Simulation summary

r2SCAN-D4/SMD//B3LYP-D4 gives the reaction Si(OH)(CH3)(OSiH3)2 + H2O → CH4 + Si(OH)2(OSiH3)2 in aqueous solution (undissociated molecules at 1 mol/L in pure water, no explicit solvent) (remark: checked against only a few measurements) a Gibbs energy of reaction at 25 °C of -100.6 kJ/mol.